DFT results

## film of cubic TiC(100) on orthorhombic Rh$_2$S$_3$(100)
r2SCAN+rVV10 with HSE06 band edges results
remark: this method failed a lab check: a barrier's change between two metals on one substrate
barrier height Φ$_{Bn}$: 0.374 eV
barrier height Φ$_{Bp}$: 0.771 eV

## 2D heterostructure PtSSe/Mo$_{0.25}$W$_{0.75}$S$_2$
r2SCAN+rVV10 with HSE06 band edges results
E$_c$(PtSSe) - E$_c$(Mo$_{0.25}$W$_{0.75}$S$_2$): -0.0170 eV

## trigonal BaMg$_2$P$_2$(0001)/tetragonal Ba$_4$Sb$_2$O(001)
r2SCAN+rVV10 with HSE06 band edges results
E$_v$(BaMg$_2$P$_2$) - E$_v$(Ba$_4$Sb$_2$O): -0.771 eV
E$_c$(BaMg$_2$P$_2$) - E$_c$(Ba$_4$Sb$_2$O): 0.0297 eV

## rocksalt YO
r2SCAN+rVV10 results
W$_{ad}$ on Mg(0001) (r²SCAN+rVV10): 1.62 J m⁻²

## ZnO/Cd0.125Zn0.875O on GaN(0001)
HSE06 with spin–orbit coupling results
remark: this method failed a lab check: barrier for holes
E$_v$(ZnO) - E$_v$(Cd$_{0.125}$Zn$_{0.875}$O): -0.0449 eV

## MgNiSi2 [P21/m]
r²SCAN results
mass per unit volume: 3.92 g/cc
formation energy ΔE$_{cp}$ relative to the most competing phases: 35 meV/atom
cohesive energy E$_c$: 4.23 eV/atom
density of states at the Fermi energy: 0.28 per eV per atom

## 1L-MoSe$_2$/Sn(100) interface
r2SCAN+rVV10 with HSE06 band edges results
remark: this method failed a lab check: a barrier's change between two contacts, against spectra
barrier height Φ$_{Bn}$: 0.692 eV
barrier height Φ$_{Bp}$: 1.11 eV

## cubic TaN(100) with a cubic TmMg(100) overlayer, lattice match 2
r2SCAN+rVV10 results
separation work: 2.61 J m⁻²
closest atomic contact across the interface: 2.13 Å
work function difference (TmMg minus TaN): 0.0161 eV

## 2D heterostructure WSeTe/HfNI
r2SCAN+rVV10 results
interlayer adhesion energy: 16.5 meV Å⁻²
van der Waals gap: 3.90 Å
interfacial dipole shift: 0.0341 eV

## a-HfO$_2$–Mg$_3$La interface
r²SCAN results
remark: a learned potential made the glass
Φ$_m$ of the separated electrode: 3.06 eV

## 2D heterostructure ScOBr/SiH
r2SCAN+rVV10 results
interlayer adhesion energy: 6.89 meV Å⁻²
van der Waals gap: 2.74 Å
interfacial dipole shift: -0.0355 eV

## Fe8Co2Ga [C2/m], (001) surface
r²SCAN results
WF: 4.0 eV

## B3 BeTe(100)/cubic NaCl(100)
r2SCAN+rVV10 with HSE06 band edges results
E$_v$(BeTe) - E$_v$(NaCl): 4.82 eV
E$_c$(BeTe) - E$_c$(NaCl): 0.518 eV

## hexagonal Ti(0001) with a cubic MgAu(111) overlayer
r2SCAN+rVV10 results
separation work: 3.22 J m⁻²
closest atomic contact across the interface: 2.62 Å
work function difference (MgAu minus Ti): -0.302 eV

## I4/mmm TiAl3(001) on Fm-3m PbS(100)
r2SCAN+rVV10 results
closest atomic contact across the interface: 2.38 Å
interface dipole (ID): 0.372 eV

## interface of GaAsSb (Sb fraction 0.625) with AlAsSb (Sb fraction 0.625) grown on InP(001)
HSE06 with spin–orbit coupling results
E$_c$(AlAs$_{0.375}$Sb$_{0.625}$) - E$_c$(GaAs$_{0.375}$Sb$_{0.625}$): 0.332 eV
E$_v$(GaAs$_{0.375}$Sb$_{0.625}$) - E$_v$(AlAs$_{0.375}$Sb$_{0.625}$): 0.434 eV
calculated band gap of GaAs$_{0.375}$Sb$_{0.625}$: 0.648 eV
calculated band gap of AlAs$_{0.375}$Sb$_{0.625}$: 1.41 eV

## cubic GaAs(100) with a cubic KMnF$_3$(100) overlayer
r2SCAN+rVV10 results
separation work: 0.828 J m⁻²
closest atomic contact across the interface: 1.99 Å
interface dipole (ID): -0.468 eV

## AlTaO4 [Pbcn]
r²SCAN results
bulk elastic modulus: 262 GPa

## tetragonal WO$_3$(001) with a TiAl3-type NbGa$_3$(112) overlayer, lattice match 2
r2SCAN+rVV10 results
closest atomic contact across the interface: 1.99 Å
interface dipole (ID): -2.10 eV

## R-3m Bi(0001) on R-3m KSmS2(10-11)
r2SCAN+rVV10 with HSE06 band edges results
remark: this method failed a lab check: a barrier's change between two metals on one substrate; 4f levels left out
barrier height Φ$_{Bn}$: 1.13 eV
barrier height Φ$_{Bp}$: 1.96 eV

## cubic La$_2$O$_3$(110) with a cubic NiAl(110) overlayer
r2SCAN+rVV10 results
closest atomic contact across the interface: 1.85 Å
interface dipole (ID): 3.51 eV

## cubic RbBr(100)/wolframite-type ZnWO$_4$(110), lattice match 2
r2SCAN+rVV10 with HSE06 band edges results
E$_v$(RbBr) - E$_v$(ZnWO$_4$): 0.519 eV
E$_c$(RbBr) - E$_c$(ZnWO$_4$): 1.53 eV

## body-centered cubic V(110) with a tetragonal Nb$_5$Se$_4$(110) overlayer
r2SCAN+rVV10 results
separation work: 2.67 J m⁻²
closest atomic contact across the interface: 2.49 Å
work function difference (Nb$_5$Se$_4$ minus V): -1.28 eV

## SiGe(001)–Ba interface
r²SCAN results
interfacial energy per unit area (γ$_{int}$): -0.774 J m⁻²

## cubic GaP(110) with a cubic PdCu$_3$(110) overlayer
r2SCAN+rVV10 results
remark: this method failed a lab check: work of separation
separation work: 2.23 J m⁻²

## cubic NaF(100)/half-Heusler TmNiSb(100)
r2SCAN+rVV10 with HSE06 band edges results
remark: 4f levels left out
E$_v$(NaF) - E$_v$(TmNiSb): -6.92 eV
E$_c$(NaF) - E$_c$(TmNiSb): 1.53 eV

## Pnma PtSi(100) on Fd-3m Ge(111)
r2SCAN+rVV10 results
closest atomic contact across the interface: 2.36 Å
interface dipole (ID): -0.121 eV

## film of fcc Cu(100) on cubic ZrO$_2$(111), lattice match 3
r2SCAN+rVV10 with HSE06 band edges results
remark: this method failed a lab check: a barrier's change between two metals on one substrate
barrier height Φ$_{Bn}$: 1.00 eV
barrier height Φ$_{Bp}$: 3.99 eV
experimental value: Cu on ZrO2: Schottky barrier for electrons = 3.25 eV (ALD film on (100) Si, internal photoemission)

## tetragonal CdSnP$_2$(101)/chalcopyrite CuBS$_2$(101), lattice match 2
r2SCAN+rVV10 with HSE06 band edges results
E$_v$(CdSnP$_2$) - E$_v$(CuBS$_2$): 0.380 eV
E$_c$(CdSnP$_2$) - E$_c$(CuBS$_2$): -1.16 eV

## TiO$_2$(101) [I4$_1$/amd]/orthorhombic SrCO$_3$(001)
r2SCAN+rVV10 with HSE06 band edges results
E$_v$(TiO$_2$) - E$_v$(SrCO$_3$): -0.757 eV
E$_c$(TiO$_2$) - E$_c$(SrCO$_3$): -3.57 eV

## 2D heterostructure antimonene/BiTeCl
HSE06 with r2SCAN's spin-orbit shift results
remark: unreliable, as it has next to no gap
calculated band gap of BiTeCl: 1.54 eV
calculated band gap of antimonene: 1.47 eV

## Tl(0001) deposited on TaN-ended Ta$_2$N(11$\bar{2}$1) (ε-Fe2N structure)
r2SCAN+rVV10 results
ideal work of separation (W$_{sep}$): 1.71 J m⁻²
work of adhesion (limited to the metal's work of cohesion): 0.938 J m⁻²
wetting angle: 0 degrees
interlayer distance at the interface: 2.48 Å